Within ωB97M-V without VV10//ωB97X-D3(BJ), gaseous GaH3 (name: gallium trihydride) (remark: not checked against measurements) is found to have an isotropic static electronic polarizability of 4.83 Å3. An oxygen substitutional on phosphorus in zinc-blende GaP (net spin 0 μB at charge +1 and 1 μB at charge 0) was studied in DD-r²SCAN (remark: other motions may carry the capture; this level is far from its measurements; such barriers missed their lab check, and real ones can be far lower), where its non-radiative electron-capture barrier by Marcus theory, starting from charge state +1 equals 0.24 eV. An O atom (bonded to 4 In at 2.06 to 2.28 Å) in amorphous indium zinc oxide with an atomic In:Zn ratio of 1:1 (defect-free, quenched sample 2) was studied in r²SCAN with semicore states (remark: such values missed their lab check; a learned potential made the glass), where its C_Q(¹⁷O) equals 1.56 MHz. polar orthorhombic (Pca21) ZrO2 with Ba on 3.12% of the cation sites and compensating vacancies on 1.56% of the O sites ((001) film at +1% biaxial strain, one quasi-random Zr31BaO63 cell, uniform polarization reversal with oxygen crossing the cation planes, through Pbcm) was studied in r²SCAN+rVV10 (remark: this method missed its lab check; real films switch at far lower fields), where its Ec (intrinsic, max. path slope, forward) equals 14.2 MV/cm and its Ec (intrinsic, max. path slope, backward) equals 14.1 MV/cm. Within RPBE//r²SCAN+rVV10, the etch step (*Si)SiCl3 + Cl(g) → *Si• + SiCl4(g) (Cl• breaking the last Si-Si back bond; once the site has reacted with 2 Cl2) on Si0.5Ge0.5(100)-(2×1) with its dimer atoms each bearing one Cl (1.22 nm² cell) (remark: r2SCAN+rVV10 missed its lab check on barriers; includes the strain of a crowded layer; one random arrangement of the alloy; other bonds change too; semilocal DFT tends to lower or remove radicals' barriers) is found to have a reverse reaction barrier with the products still adsorbed of 5.86 eV. Within r²SCAN, an oxygen substitutional on carbon neighboring a carbon vacancy in 4H-SiC (in its lowest form at each charge) (remark: not checked against measurements) is found to have a lowest eigenvalue of the elastic dipole tensor in charge state 0 (positive for lattice expansion) of -24.8 eV, an intermediate eigenvalue of the elastic dipole tensor in charge state 0 (positive for lattice expansion) of 3.7 eV and a largest eigenvalue of the defect force-dipole tensor at charge 0 (positive when the defect expands the lattice) of 15.2 eV. Within ωB97M-V//ωB97X-D3(BJ), the gas-phase dissociative electron attachment e⁻ + Ga(OH) → Ga⁻ + OH (remark: not checked against measurements; an atom's spin-orbit lowering may be too small) is found to have a thermochemical threshold Eth(0 K) of 4.48 eV. Within HSE06-D3//r²SCAN+rVV10, CHF3 on fluorinated monoclinic ZrO2(-111) with 18.0 F/nm² (coverage 0.75 per nm², intact) (remark: not checked against measurements; the surface is metastable, as it has a lower form) is found to have an adsorption energy, defined as E(adsorbate/surface) − E(surface) − E(free adsorbate) of -0.29 eV. the reaction Cu(acac)* → Cu* + acac* on Al-terminated θ-CuAl2(001) (acac: acetylacetonate) was studied in harmonic transition-state theory on RPBE//rev-vdW-DF2 (remark: the surface itself rearranges; the saddle has no imaginary mode on a rigid slab), where its log10 of the forward rate constant in s⁻¹ at 200 °C equals 10.5, its log10 of the forward rate constant in s⁻¹ at 300 °C equals 10.9, its log10 of the forward rate constant in s⁻¹ at 400 °C equals 11.2 and its log10 of the backward rate constant in site⁻¹ s⁻¹ at 300 °C and unit coverages equals 8.9. The reaction Hf(OCH3)2* + 2 Cl* → Hf vacancy + HfCl2(OCH3)2(g) at a top Hf atom (originally bonded to 4 O and 3 Cl) on chlorinated (-111) facet of m-HfO2 carrying 9.2 Cl per square nanometre (1.31 nm² cell) was studied in ωB97M-V//r²SCAN+rVV10 (remark: not checked against measurements; includes the strain of a crowded layer; may include a rearrangement of the surface), where its energy to desorb the etch product equals 3.02 eV. Within HSE06-D3(BJ)//r²SCAN+rVV10, the etch step (*Si)2(*SiF)Si• + XeF2(g) → (*Si)2(*SiF)SiF + XeF(g) (the dangling bond taking F from XeF2) on (100) silicon with a 2×1 dimer reconstruction and every dimer atom singly F-terminated (1.18 nm² cell) (remark: its k-points omit Γ, so the gap may be too wide) is found to have a theoretical thin-slab bandgap (before the etch step, surface states included) of 1.44 eV, a HOMO level of the slab before the etch step (E_vac = 0) of -6.73 eV, an E_LUMO (slab, before reaction, vs. vacuum) of -5.29 eV, a theoretical post-step slab gap (thin slab, incl. surface states, free of gaseous products) of 1.88 eV, a slab HOMO energy vs. vacuum after reaction, with any gas-phase product removed of -7.14 eV and an E_LUMO − E_vac of the slab (after the step, any gaseous product desorbed) of -5.26 eV. Within r²SCAN-D4//ωB97X-D3(BJ), the gas-phase dissociative ionization e⁻ + MoCl2(NCMe) → MoCl2⁺ + MeCN + 2 e⁻ (NCMe: acetonitrile) (remark: not checked against measurements) is found to have a thermochemical threshold Eth(0 K) of 10.44 eV. Within r²SCAN+rVV10, a 5-layer stack of BN in Ab Ca Bc Cb Bc stacking (sites lettered from the bottom, anions in capitals) is found to have an interlayer gap d between layers 1 and 2 from the bottom, measured between facing atomic planes of 3.277 angstrom, an interlayer gap d between layers 2 and 3 from the bottom, measured between facing atomic planes of 3.261 angstrom, an interlayer gap d between layers 3 and 4 from the bottom, measured between facing atomic planes of 3.269 angstrom and an interlayer gap d between layers 4 and 5 from the bottom, measured between facing atomic planes of 3.285 angstrom. ZnO (wurtzite), Be content 25% of cation sites ((0001) film at 0% biaxial strain, one quasi-random Zn36Be12O48 cell) was studied in PBEsol (remark: the same calculation in r2SCAN+rVV10 missed its lab check), where its ordinary component of the high-frequency dielectric tensor, E ⊥ c equals 4.31 and its ε∞,∥ equals 4.41. Within rev-vdW-DF2//r²SCAN+rVV10, the etch reaction 1/2 Y2O3(s) + 3 HCl(g) + PMe3(g) → YCl3(PMe3)(g) + 1.5 H2O(g) of bulk Y2O3 (Ia-3) (remark: only r2SCAN+rVV10 has a lab check's verdict) is found to have a ΔE_rxn per atom removed (overall reaction) of -0.25 eV. Within RPBE-D3//r²SCAN+rVV10, Ge2H6 on the hydroxylated (0001) face of alpha-phase Al2O3 bearing 15.3 bridging OH nm⁻² (coverage 0.73 per nm², intact) (remark: not checked against measurements) is found to have an adsorption energy, defined as E(adsorbate/surface) − E(surface) − E(free adsorbate) of -0.45 eV. An O atom (neighbours Ga at 1.87 Å (which has 4 O), Zn at 2.09 Å (3 O), In at 2.09 Å (6 O); 3.26 Å from the defect) at an O vacancy (charge 0; the missing O was bonded to 2 Ga and 1 Zn; nearest metals Ga at 2.3 Å, Zn at 2.7 Å, Ga at 3.1 Å, Ga at 3.2 Å and Zn at 3.5 Å) in non-crystalline InGaZnO4 was studied in r²SCAN ΔSCF (remark: not checked against measurements; a learned potential made the glass; includes a lasting rearrangement of the glass), where its O 1s core-level shift (CLS) from the mean O binding energy in the pristine film equals -0.14 eV. Within ωB97X-D3(BJ), the product complex of the gas-phase protolysis Ni(CH2CHCH2)Cp + CH3OH → Ni(CH3O)Cp + CH3CHCH2 (singlet) is found to have a H-C bond distance (bond that forms during the reaction) of 1.10 angstrom and a H-C Mayer bond order (bond formed by the reaction) of 0.95. an unsupported (100) nanosheet comprising 5 cationic layers of t-Hf0.5Zr0.5O2 (P42/nmc) (indexed on a 3.6 × 3.6 × 5.2 Å cell, Hf and Zr in alternate planes, bare) was studied in HSE06 on r²SCAN+rVV10 geometries (remark: not checked against measurements), where its surface energy σ (mean of both faces) equals 1.55 J/m², its energy with respect to the bulk monoclinic (P21/c) phase equals 842.2 meV per cation, its bulk energy of the parent phase with respect to monoclinic P21/c bulk equals 124.3 meV per cation and its absolute value of the vacuum-level discontinuity across the film equals 0.00 eV. Within HSE06 on r²SCAN+rVV10 geometries, wurtzite AlN with In on 16.7% of the cation sites, with the dopants filling whole columns along c (stress-free, Al40In8N48 cell, lowest unconstrained path found for polarization reversal in 48 formula units) (remark: not checked against measurements) is found to have an energy barrier for polarization reversal of 95.9 meV per formula unit. Within r²SCAN+rVV10, Ni ad-cluster of 2 atoms on Ag(111) (lowest flat-lying form) is found to have a shortest Ni-Ni internuclear distance in the cluster of 2.18 angstrom, a nearest-neighbour distance to surface Ag of 2.51 angstrom, a cluster charge by Bader (QTAIM) partitioning of 0.15 e, a net spin magnetisation of the cluster by Hirshfeld partitioning of 2.0 μ_B and a cluster/support interaction energy with the isolated cluster kept at its adsorbed geometry (positive for attraction) of 3.69 eV. AlN (wurtzite), Sc content 16.7% of cation sites ((0001) film at +1% biaxial strain, one quasi-random Al40Sc8N48 cell) was studied in r²SCAN (remark: not checked against measurements), where its low-frequency dielectric constant for E ⊥ c, clamped cell equals 8.80 and its static dielectric tensor component ε33 at fixed strain equals 11.40. Within r²SCAN+rVV10, the reaction Si-O + H2 → Si-H + H-O of one molecule with one Si-O bond in F-doped silicon oxide (SiOF) with 7 at.% F (amorphous Si36F8O68 model) (at one 1.62 Å bond picked as typical, with the attacked Si bonded to 4 O, and the leaving O to 2 Si at an angle of 128° to the bond, at the transition state) (remark: the glass is a bond-switching model; a higher saddle may lie on the way) is found to have a ν_imag (rest of the glass frozen) of 898 cm⁻¹, a Si–O distance (attacked atom to leaving atom) of 1.81 angstrom, a Si–H distance (attacked atom to the molecule's attacking atom) of 1.67 angstrom, a distance of the transferred hydrogen from the incoming molecule's attacking hydrogen of 1.24 angstrom and a d(O_leaving–H_transferred) of 1.08 angstrom. Within r²SCAN+rVV10//rev-vdW-DF2, the reaction CH2NH* → CH2* + NH* on Si-terminated TaSi2(10-12) (remark: not checked against measurements; the surface itself rearranges) is found to have a reaction energy relative to isolated adsorbed species, without coadsorbate interactions of -1.01 eV.